r2SCAN-D4/SMD//B3LYP-D4 with no outer waters and a literature proton hydration energy run on dissociation of [PbF(H₂O)₃]⁺ into [PbF(OH)(H₂O)₂] and H⁺ in aqueous solution (remark: the same calculation in ωB97M-V/SMD missed its lab check; the method's mean absolute error on like measurements is 4.0 log units) finished: acid dissociation constant (pKa) at 25 °C = 8.5
ωB97M-V/SMD//B3LYP-D4 with 12 explicit outer waters run on protolytic equilibrium [Co(OH)₂(H₂O)₄] ⇌ H⁺ + [Co(OH)₃(H₂O)₂]⁻ + H₂O in aqueous medium (remark: this method missed its lab check; the method's mean absolute error on like measurements is 1.6 log units) finished: acid dissociation constant (pKa) at 25 °C = 11.8, standard Gibbs free energy change for the reaction at 25 °C = 67.2 kJ/mol
ωB97M-V/SMD//B3LYP-D4 with no outer waters and a literature proton hydration energy run on loss of H⁺ from the neutral complex [NbO(H₃SiO₄)(OH)₂(H₂O)₂] to give [NbO(H₃SiO₄)(OH)₃(H₂O)]⁻ in water, ligand, in any protonation state: silicate (remark: this method missed its lab check; the method's mean absolute error on like measurements is 4.1 log units) finished: acid dissociation constant (pKa) at 25 °C = 4.6, standard Gibbs free energy change for the reaction at 25 °C = 26.4 kJ/mol
ωB97M-V/SMD//B3LYP-D4 with no outer waters and a literature proton hydration energy run on proton dissociation step [In(NO₃)(H₂O)₅]^2+ <=> [In(NO₃)(OH)(H₂O)₄]^+ + H^+ in water, ligand, in any protonation state: nitrate (remark: this method missed its lab check; the method's mean absolute error on like measurements is 4.1 log units) finished: acid dissociation constant (pKa) at 25 °C = -1.1, standard Gibbs free energy change for the reaction at 25 °C = -6.4 kJ/mol
ωB97M-V/SMD//B3LYP-D4 with no outer waters and a literature proton hydration energy run on protolytic equilibrium [GeF₂(OH)₂(H₂O)₂] ⇌ H⁺ + [GeF₂(OH)₃]⁻ + H₂O in aqueous medium (remark: this method missed its lab check; the method's mean absolute error on like measurements is 4.1 log units) finished: acid dissociation constant (pKa) at 25 °C = -6.1, standard Gibbs free energy change for the reaction at 25 °C = -35.1 kJ/mol
r2SCAN-D4/SMD//B3LYP-D4 with 12 explicit outer waters run on the aqueous equilibrium [P(OH)4]⁺ ⇌ [PO(OH)3] + H⁺ (remark: the same calculation in ωB97M-V/SMD missed its lab check; the method's mean absolute error on like measurements is 2.6 log units; a structure keeps a stray imaginary mode; a species often fell apart among outer waters) finished: acid dissociation constant (pKa) at 25 °C = 0.3
ωB97M-V/SMD//B3LYP-D4 with no outer waters and a literature proton hydration energy run on the aqueous equilibrium [Ru(C2H8N2)(H2O)4]³⁺ ⇌ [Ru(C2H8N2)(OH)(H2O)3]²⁺ + H⁺, ligand, in any protonation state: ethylenediamine (remark: this method missed its lab check; the method's mean absolute error on like measurements is 4.1 log units) finished: acid dissociation constant (pKa) at 25 °C = -5.0, standard Gibbs free energy change for the reaction at 25 °C = -28.3 kJ/mol
ωB97M-V/C-PCM//B3LYP-D4 with no outer waters and a literature proton hydration energy run on dissociation CH₂N₄ ⇌ CHN₄⁻ + H⁺ in water, ligand, in any protonation state: tetrazolate (remark: the same calculation in ωB97M-V/SMD missed its lab check) finished: acid dissociation constant (pKa) at 25 °C = 5.7